Formula; Case; Theory; Remark; Result
aqueous equilibrium [CdCl3(H2O)3]⁻ + Cl⁻ ⇌ [CdCl4]²⁻ + 3 H2O; -; ωB97M-V/C-PCM//B3LYP-D4 with no outer waters; the same calculation in ωB97M-V/SMD missed its lab check; log10 of the binding constant at 25 °C 6.5
formation of [Cr(NH3)3(H2O)3]³⁺ from [Cr(NH3)2(H2O)4]³⁺ and NH3 in water with loss of H2O; -; ωB97M-V/SMD//B3LYP-D4 with no outer waters; "this method missed its lab check; the method's mean absolute error on like measurements is 8.1 log units"; "log10 of the binding constant at 25 °C 6.8; standard Gibbs energy of reaction at 25 °C -38.9 kJ/mol"
the aqueous equilibrium [Ti(H2O)7]⁴⁺ + Cl⁻ ⇌ [TiCl(H2O)5]³⁺ + 2 H2O; -; ωB97M-V/SMD//B3LYP-D4 with no outer waters; "this method missed its lab check; the method's mean absolute error on like measurements is 8.1 log units"; "log10 of the binding constant at 25 °C 16.1; standard Gibbs energy of reaction at 25 °C -91.9 kJ/mol"
the aqueous equilibrium [Pb(NH3)5]²⁺ + NH3 ⇌ [Pb(NH3)6]²⁺; -; ωB97M-V/C-PCM//B3LYP-D4 with no outer waters; the same calculation in ωB97M-V/SMD missed its lab check; log10 of the binding constant at 25 °C -2.4
the aqueous equilibrium [Cu(H2O)4]⁺ + C2F3O2⁻ ⇌ [Cu(C2F3O2)(H2O)3] + H2O; ligand, in any protonation state: trifluoroacetate; LC-ωPBE-D3(BJ)/SMD//B3LYP-D4 with no outer waters; "the same calculation in ωB97M-V/SMD missed its lab check; the method's mean absolute error on like measurements is 8.8 log units"; log10 of the binding constant at 25 °C 1.0
[Ni(H2O)6]²⁺ + C2H2N3⁻ = [Ni(C2H2N3)(H2O)5]⁺ + H2O (aqueous); ligand, in any protonation state: 1,2,3-triazole; ωB97M-V/SMD//B3LYP-D4 with 12 explicit outer waters; "this method missed its lab check; the method's mean absolute error on like measurements is 1.8 log units"; "log10 of the binding constant at 25 °C 5.8; standard Gibbs energy of reaction at 25 °C -33.1 kJ/mol"
the aqueous equilibrium [Sr(H2O)9]²⁺ + NH2OH ⇌ [Sr(NH2OH)(H2O)7]²⁺ + 2 H2O; ligand, in any protonation state: hydroxylamine; r²SCAN-D4/SMD//B3LYP-D4 with no outer waters; "the same calculation in ωB97M-V/SMD missed its lab check; the method's mean absolute error on like measurements is 8.8 log units"; log10 of the binding constant at 25 °C -0.6
the aqueous equilibrium [Co(H2O)6]²⁺ + C3H4N2 ⇌ [Co(C3H4N2)(H2O)5]²⁺ + H2O; ligand, in any protonation state: pyrazole; ωB97M-V/C-PCM//B3LYP-D4 with no outer waters; the same calculation in ωB97M-V/SMD missed its lab check; log10 of the binding constant at 25 °C 3.1
formation of [Ga(NO2)(H2O)5]²⁺ from [Ga(H2O)6]³⁺ and NO2⁻ in aqueous solution with release of H2O; ligand, in any protonation state: nitrite; DLPNO-CCSD(T)/CBS//B3LYP-D4 plus ωB97M-V/SMD solvation with no outer waters; "the same calculation in ωB97M-V/SMD missed its lab check; the method's mean absolute error on like measurements is 9.5 log units"; log10 of the binding constant at 25 °C 9.1
the aqueous equilibrium [Ru(H2PO4)(H2O)5]²⁺ + H2PO4⁻ ⇌ [Ru(H2PO4)2(H2O)4]⁺ + H2O; ligand, in any protonation state: phosphate; PBE0-D3(BJ)/SMD//B3LYP-D4 with no outer waters; "the same calculation in ωB97M-V/SMD missed its lab check; the method's mean absolute error on like measurements is 8.8 log units"; log10 of the binding constant at 25 °C 11.9
binding of Cl⁻ to [PtCl3(H2O)]⁻ in water to give [PtCl4]²⁻ and H2O; -; LC-ωPBE-D3(BJ)/SMD//B3LYP-D4 with no outer waters; "the same calculation in ωB97M-V/SMD missed its lab check; the method's mean absolute error on like measurements is 8.8 log units"; log10 of the binding constant at 25 °C 6.6
formation of [Cu(C3H3NS)(H2O)5]²⁺ from [Cu(H2O)6]²⁺ and C3H3NS in aqueous solution with release of H2O; ligand, in any protonation state: thiazole; PBE0-D3(BJ)/SMD//B3LYP-D4 with no outer waters; "the same calculation in ωB97M-V/SMD missed its lab check; the method's mean absolute error on like measurements is 8.8 log units"; log10 of the binding constant at 25 °C 3.3
aqueous-phase ligand substitution [Ba(H2O)9]²⁺ + C3H2O4²⁻ → [Ba(C3H2O4)(H2O)6] + 3 H2O; ligand, in any protonation state: malonate; PBE0-D3(BJ)/SMD//B3LYP-D4 with no outer waters; "the same calculation in ωB97M-V/SMD missed its lab check; the method's mean absolute error on like measurements is 8.8 log units"; log10 of the binding constant at 25 °C 7.5
formation of [Y(NH3)(H2O)7]³⁺ from [Y(H2O)8]³⁺ and NH3 in water with loss of H2O; -; ωB97M-V/SMD//B3LYP-D4 with 12 explicit outer waters plus a DLPNO-CCSD(T) correction found without them; "the same calculation in ωB97M-V/SMD missed its lab check; the method's mean absolute error on like measurements is 2.3 log units"; log10 of the binding constant at 25 °C 2.3
ligand substitution [Ru(H2O)6]²⁺ + SO4²⁻ ⇄ [Ru(SO4)(H2O)5]⁰ + H2O in aqueous medium; ligand, in any protonation state: sulfate; LC-ωPBE-D3(BJ)/SMD//B3LYP-D4 with no outer waters; "the same calculation in ωB97M-V/SMD missed its lab check; the method's mean absolute error on like measurements is 8.8 log units; a structure keeps a stray imaginary mode"; log10 of the binding constant at 25 °C 11.6
formation of [Ga(C4H4O6)(H2O)4]⁺ from [Ga(H2O)6]³⁺ and C4H4O6²⁻ in aqueous solution with release of 2 H2O; ligand, in any protonation state: L-tartrate; r²SCAN-D4/SMD//B3LYP-D4 with no outer waters; "the same calculation in ωB97M-V/SMD missed its lab check; the method's mean absolute error on like measurements is 8.8 log units"; log10 of the binding constant at 25 °C 19.8
F⁻ coordination to aqueous [MoF4(H2O)2] forming [MoF5(H2O)]⁻ with loss of H2O; -; ωB97M-V/C-PCM//B3LYP-D4 with no outer waters; "the same calculation in ωB97M-V/SMD missed its lab check; a structure keeps a stray imaginary mode"; log10 of the binding constant at 25 °C 20.8
the aqueous equilibrium [In(H2O)6]³⁺ + C5H5N ⇌ [In(C5H5N)(H2O)5]³⁺ + H2O; ligand, in any protonation state: pyridine; LC-ωPBE-D3(BJ)/SMD//B3LYP-D4 with no outer waters; "the same calculation in ωB97M-V/SMD missed its lab check; the method's mean absolute error on like measurements is 8.8 log units"; log10 of the binding constant at 25 °C 5.4
formation of [Co(C3H2O4)(H2O)4]⁺ from [Co(H2O)6]³⁺ and C3H2O4²⁻ in aqueous solution with release of 2 H2O; ligand, in any protonation state: malonate; ωB97M-V/SMD//B3LYP-D4 with 12 explicit outer waters plus a DLPNO-CCSD(T) correction found without them; "the same calculation in ωB97M-V/SMD missed its lab check; the method's mean absolute error on like measurements is 2.3 log units; a structure keeps a stray imaginary mode"; log10 of the binding constant at 25 °C 18.8
formation of [Ir(NH3)(H2O)5]³⁺ from [Ir(H2O)6]³⁺ and NH3 in water with loss of H2O; -; PBE0-D3(BJ)/SMD//B3LYP-D4 with 12 explicit outer waters; "the same calculation in ωB97M-V/SMD missed its lab check; the method's mean absolute error on like measurements is 2.2 log units"; log10 of the binding constant at 25 °C 12.8
the aqueous equilibrium [Fe(CH3N5)(OH)(H2O)4]²⁺ + CH2N5⁻ ⇌ [Fe(CH3N5)2(OH)2(H2O)2]⁺ + H2O; ligand, in any protonation state: 5-aminotetrazolate; ωB97M-V/SMD//B3LYP-D4 with no outer waters; "this method missed its lab check; the method's mean absolute error on like measurements is 8.1 log units"; "log10 of the binding constant at 25 °C 8.6; standard Gibbs energy of reaction at 25 °C -49.3 kJ/mol"
the aqueous equilibrium [Bi(H2O)8]³⁺ + C6H5O7³⁻ ⇌ [Bi(C6H5O7)(H2O)4] + 4 H2O; ligand, in any protonation state: citrate; r²SCAN-D4/SMD//B3LYP-D4 with no outer waters; "the same calculation in ωB97M-V/SMD missed its lab check; the method's mean absolute error on like measurements is 8.8 log units"; log10 of the binding constant at 25 °C 31.9
formation of [Ru(NH3)4(H2O)2]²⁺ from [Ru(NH3)3(H2O)3]²⁺ and NH3 in aqueous solution with release of H2O; -; ωB97M-V/SMD//B3LYP-D4 with 12 explicit outer waters; "this method missed its lab check; the method's mean absolute error on like measurements is 1.8 log units"; "log10 of the binding constant at 25 °C 6.0; standard Gibbs energy of reaction at 25 °C -34.1 kJ/mol"
formation of [Ru(C7H5O2)(H2O)5]²⁺ from [Ru(H2O)6]³⁺ and C7H5O2⁻ in aqueous solution with release of H2O; ligand, in any protonation state: benzoate; ωB97M-V/SMD//B3LYP-D4 with 12 explicit outer waters; "this method missed its lab check; the method's mean absolute error on like measurements is 1.8 log units"; "log10 of the binding constant at 25 °C 6.9; standard Gibbs energy of reaction at 25 °C -39.3 kJ/mol"
CH2N5⁻ binding to [Cu(H2O)4]⁺ in water to give [Cu(CH2N5)(H2O)] with release of 3 H2O; ligand, in any protonation state: 5-aminotetrazolate; PBE0-D3(BJ)/SMD//B3LYP-D4 with 12 explicit outer waters; "the same calculation in ωB97M-V/SMD missed its lab check; the method's mean absolute error on like measurements is 2.2 log units"; log10 of the binding constant at 25 °C 7.2
formation of [Fe(NCS)(H2O)5]²⁺ from [Fe(H2O)6]³⁺ and NCS⁻ in aqueous solution with release of H2O; ligand, in any protonation state: thiocyanate; r²SCAN-D4/SMD//B3LYP-D4 with 12 explicit outer waters; "the same calculation in ωB97M-V/SMD missed its lab check; the method's mean absolute error on like measurements is 1.9 log units"; log10 of the binding constant at 25 °C 4.4
the aqueous equilibrium [Cd(H2O)7]²⁺ + C2H6O7P2²⁻ ⇌ [Cd(C2H6O7P2)(H2O)4] + 3 H2O; ligand, in any protonation state: 1-hydroxyethane-1,1-diphosphonate; ωB97M-V/C-PCM//B3LYP-D4 with no outer waters; the same calculation in ωB97M-V/SMD missed its lab check; log10 of the binding constant at 25 °C 21.9
aqueous equilibrium [FeF3(H2O)2]⁻ + F⁻ ⇌ [FeF4]²⁻ + 2 H2O; -; ωB97M-V/C-PCM//B3LYP-D4 with no outer waters; the same calculation in ωB97M-V/SMD missed its lab check; log10 of the binding constant at 25 °C 8.4
the aqueous equilibrium [Co(H2O)6]³⁺ + C3H4N2 ⇌ [Co(C3H4N2)(H2O)5]³⁺ + H2O; ligand, in any protonation state: imidazole; ωB97M-V/SMD//B3LYP-D4 with 12 explicit outer waters; "this method missed its lab check; the method's mean absolute error on like measurements is 1.8 log units; a ligand is largely a radical, so the oxidation state is only formal; a species may have a lower form"; "log10 of the binding constant at 25 °C 0.1; standard Gibbs energy of reaction at 25 °C -0.8 kJ/mol"
formation of [Ga(NH2OH)2(H2O)4]³⁺ from [Ga(NH2OH)(H2O)5]³⁺ and NH2OH in water with loss of H2O; ligand, in any protonation state: hydroxylamine; ωB97M-V/SMD//B3LYP-D4 with no outer waters; "this method missed its lab check; the method's mean absolute error on like measurements is 8.1 log units"; "log10 of the binding constant at 25 °C 5.1; standard Gibbs energy of reaction at 25 °C -28.9 kJ/mol"
formation of [Ni(C3H4N2)2(H2O)4]²⁺ from [Ni(C3H4N2)(H2O)5]²⁺ and C3H4N2 in aqueous solution with release of H2O; ligand, in any protonation state: imidazole; LC-ωPBE-D3(BJ)/SMD//B3LYP-D4 with no outer waters; "the same calculation in ωB97M-V/SMD missed its lab check; the method's mean absolute error on like measurements is 8.8 log units"; log10 of the binding constant at 25 °C 4.5
the aqueous equilibrium [CuF(H2O)5]⁺ + F⁻ ⇌ [CuF2(H2O)4] + H2O; -; PBE0-D3(BJ)/SMD//B3LYP-D4 with 12 explicit outer waters; "the same calculation in ωB97M-V/SMD missed its lab check; the method's mean absolute error on like measurements is 2.2 log units; a structure keeps a stray imaginary mode"; log10 of the binding constant at 25 °C -1.4